Calculated properties

r2SCAN+rVV10 predicts that LiSrBi (space group Pnma) has an elastic tensor component C11 of 66.8 GPa, an elastic tensor component C12 of 15.9 GPa, an elastic tensor component C13 of 16.6 GPa, an elastic tensor component C22 of 74.8 GPa, an elastic tensor component C23 of 23.3 GPa and an elastic tensor component C33 of 50.9 GPa.
DFT (r2SCAN) predicts that NiAgIn2 (space group Imm2) has an elastic tensor component C44 of 31.3 GPa, an elastic tensor component C55 of 30.4 GPa and an elastic tensor component C66 of 52.4 GPa.
r2SCAN+rVV10 gives C₁₈H₂₆Lu₂N₂O₂₀ (space group P1̄, no. 2) an elastic tensor component C11 of 56.8 GPa, an elastic tensor component C12 of 14.4 GPa, an elastic tensor component C13 of 21.2 GPa, an elastic tensor component C22 of 21.1 GPa, an elastic tensor component C23 of 13.3 GPa and an elastic tensor component C33 of 38.0 GPa.
DFT (r2SCAN) gives Ag₃Y₂SbSe₆ (space group C2/m, no. 12) an elastic tensor component C11 of 78.8 GPa, an elastic tensor component C12 of 45.7 GPa, an elastic tensor component C13 of 58.5 GPa, an elastic tensor component C22 of 109 GPa, an elastic tensor component C23 of 46.4 GPa and an elastic tensor component C33 of 79.5 GPa.
DFT (r2SCAN) gives Ag₃Mg₉Ca (space group C2/m, no. 12) an elastic tensor component C44 of 38.5 GPa, an elastic tensor component C55 of 16.0 GPa, an elastic tensor component C66 of 20.3 GPa, an elastic tensor component C15 of 0.4 GPa, an elastic tensor component C25 of -5.4 GPa and an elastic tensor component C35 of 0.2 GPa.
DFT (r2SCAN) predicts that AlRhSc₄ (space group F4̄3m, no. 216) has an elastic tensor component C11 of 138 GPa, an elastic tensor component C12 of 54.5 GPa and an elastic tensor component C44 of 30.4 GPa.
DFT (r2SCAN) predicts that Mo₄Sm₂O₁₅ (space group P1̄, no. 2) has an elastic tensor component C44 of 32.5 GPa, an elastic tensor component C55 of 29.0 GPa, an elastic tensor component C66 of 38.0 GPa, an elastic tensor component C14 of -0.6 GPa, an elastic tensor component C15 of 3.9 GPa and an elastic tensor component C16 of -5.5 GPa.
r2SCAN+U predicts that Ni3OF5 (space group P1) has an elastic tensor component C45 of 0.2 GPa, an elastic tensor component C46 of 0.1 GPa and an elastic tensor component C56 of 25.1 GPa.
r2SCAN+U predicts that TiV3O8 (space group P1) has an elastic tensor component C44 of 50.1 GPa, an elastic tensor component C55 of 60.0 GPa, an elastic tensor component C66 of 55.2 GPa, an elastic tensor component C14 of -8.4 GPa, an elastic tensor component C15 of -2.8 GPa and an elastic tensor component C16 of 7.2 GPa.
r2SCAN+rVV10 predicts that BaSe₃ (space group Pc, no. 7) has an elastic tensor component C44 of 12.9 GPa, an elastic tensor component C55 of 4.7 GPa, an elastic tensor component C66 of 6.9 GPa, an elastic tensor component C15 of -3.4 GPa, an elastic tensor component C25 of 2.9 GPa and an elastic tensor component C35 of 1.6 GPa.
DFT (r2SCAN) predicts that gamma-BeLi₂SiO₄ has an elastic tensor component C44 of 94.0 GPa, an elastic tensor component C55 of 86.8 GPa and an elastic tensor component C66 of 48.6 GPa.
DFT (r2SCAN) gives sillenite-type Bi₁₂SiO₂₀ an elastic tensor component C11 of 90.5 GPa, an elastic tensor component C12 of 34.5 GPa and an elastic tensor component C44 of 29.7 GPa. Experiment gives it a C11 of 129.8 GPa (cubic, single crystal, 298 K), a C12 of 29.4 GPa (sillenite) and a C44 of 25 GPa (cubic, single crystal).
DFT (r2SCAN) gives Ga₂ZnNi₄Y (space group R3̄m, no. 166) an elastic tensor component C11 of 229 GPa, an elastic tensor component C12 of 118 GPa, an elastic tensor component C13 of 83.0 GPa, an elastic tensor component C33 of 159 GPa, an elastic tensor component C44 of 46.7 GPa and an elastic tensor component C14 of -19.5 GPa.
DFT (r2SCAN) predicts that Rh₄SrB₄ (space group P4₂/n, no. 86) has an elastic tensor component C16 of 12.9 GPa.
r2SCAN+rVV10 gives GeBr2F10 (space group P21/c) an elastic tensor component C44 of 13.8 GPa, an elastic tensor component C55 of 9.4 GPa, an elastic tensor component C66 of 15.4 GPa, an elastic tensor component C15 of -0.9 GPa, an elastic tensor component C25 of -2.7 GPa and an elastic tensor component C35 of 3.5 GPa.
DFT (r2SCAN) gives Ca₃Li₄Si₂N₆ (space group C2/m, no. 12) an elastic tensor component C44 of 81.0 GPa, an elastic tensor component C55 of 89.3 GPa, an elastic tensor component C66 of 88.0 GPa, an elastic tensor component C15 of -1.7 GPa, an elastic tensor component C25 of -1.3 GPa and an elastic tensor component C35 of -25.9 GPa.
DFT (r2SCAN) predicts that NbCu (space group Cmcm) has an elastic tensor component C11 of 301 GPa, an elastic tensor component C12 of 108 GPa, an elastic tensor component C13 of 144 GPa, an elastic tensor component C22 of 255 GPa, an elastic tensor component C23 of 130 GPa and an elastic tensor component C33 of 247 GPa.
DFT (r2SCAN) predicts that AgRu₅Sc₆ (space group Immm, no. 71) has an elastic tensor component C44 of 47.3 GPa, an elastic tensor component C55 of 79.5 GPa and an elastic tensor component C66 of 46.7 GPa.
DFT (r2SCAN) predicts that Ga₄CdP₄S (space group R3m, no. 160) has an elastic tensor component C11 of 151 GPa, an elastic tensor component C12 of 47.2 GPa, an elastic tensor component C13 of 41.0 GPa, an elastic tensor component C33 of 172 GPa, an elastic tensor component C44 of 38.4 GPa and an elastic tensor component C14 of -12.4 GPa.
r2SCAN+rVV10 predicts that C₁₀H₉BrClNO₂ (space group P2₁, no. 4) has an elastic tensor component C11 of 26.0 GPa, an elastic tensor component C12 of 9.2 GPa, an elastic tensor component C13 of 12.6 GPa, an elastic tensor component C22 of 23.4 GPa, an elastic tensor component C23 of 11.6 GPa and an elastic tensor component C33 of 28.5 GPa.
DFT (r2SCAN) predicts that Tm₃Li₂Ge₃ (space group Cmcm, no. 63) has an elastic tensor component C44 of 58.0 GPa, an elastic tensor component C55 of 57.6 GPa and an elastic tensor component C66 of 67.2 GPa.
DFT (r2SCAN) predicts that Hf3TiAs4 (space group P3m1) has an elastic tensor component C11 of 194 GPa, an elastic tensor component C12 of 88.5 GPa, an elastic tensor component C13 of 99.3 GPa, an elastic tensor component C33 of 222 GPa, an elastic tensor component C44 of 121 GPa and an elastic tensor component C14 of 3.0 GPa.
DFT (r2SCAN) gives Ti₄MnSe₈ (space group C2/m, no. 12) an elastic tensor component C11 of 62.9 GPa, an elastic tensor component C12 of 21.4 GPa, an elastic tensor component C13 of 20.2 GPa, an elastic tensor component C22 of 116 GPa, an elastic tensor component C23 of 25.3 GPa and an elastic tensor component C33 of 119 GPa.
DFT (r2SCAN) predicts that Al₈IrHf₂ (space group P4/mmm, no. 123) has an elastic tensor component C11 of 228 GPa, an elastic tensor component C12 of 57.5 GPa, an elastic tensor component C13 of 76.8 GPa, an elastic tensor component C33 of 226 GPa, an elastic tensor component C44 of 78.3 GPa and an elastic tensor component C66 of 61.9 GPa.
DFT (r2SCAN) predicts that InTe2O5F (space group C2221) has an elastic tensor component C44 of 30.0 GPa, an elastic tensor component C55 of 26.6 GPa and an elastic tensor component C66 of 41.2 GPa.
DFT (r2SCAN) predicts that Co₃CrP₄ (space group Pm, no. 6) has an elastic tensor component C11 of 413 GPa, an elastic tensor component C12 of 103 GPa, an elastic tensor component C13 of 114 GPa, an elastic tensor component C22 of 221 GPa, an elastic tensor component C23 of 97.9 GPa and an elastic tensor component C33 of 351 GPa.
r2SCAN+U predicts that VCaSi₄O₁₁ (space group Pna2₁, no. 33) has an elastic tensor component C44 of 16.7 GPa, an elastic tensor component C55 of 37.0 GPa and an elastic tensor component C66 of 30.2 GPa.
r2SCAN+rVV10 predicts that MnZnBaTe₃ (space group Cmcm, no. 63) has an elastic tensor component C44 of 9.1 GPa, an elastic tensor component C55 of 22.3 GPa and an elastic tensor component C66 of 25.5 GPa.
DFT (r2SCAN) gives Ni3AsS (space group Pmc21) (remark: elastically unstable) an elastic tensor component C44 of 33.2 GPa, an elastic tensor component C55 of 8.9 GPa and an elastic tensor component C66 of -16.5 GPa.
r2SCAN+rVV10 predicts that GaInCu₂Te₂Se₂ (space group C2, no. 5) has an elastic tensor component C11 of 100 GPa, an elastic tensor component C12 of 50.0 GPa, an elastic tensor component C13 of 30.3 GPa, an elastic tensor component C22 of 80.7 GPa, an elastic tensor component C23 of 50.0 GPa and an elastic tensor component C33 of 103 GPa.
r2SCAN+rVV10 gives C₁₆H₁₆Cl₄N₂O₆U (space group P1̄, no. 2) an elastic tensor component C44 of 3.9 GPa, an elastic tensor component C55 of 25.3 GPa, an elastic tensor component C66 of 4.1 GPa, an elastic tensor component C14 of -1.5 GPa, an elastic tensor component C15 of 22.8 GPa and an elastic tensor component C16 of -3.1 GPa.
DFT (r2SCAN) gives LaRhPdSn2 (space group P21/m) an elastic tensor component C46 of -12.0 GPa.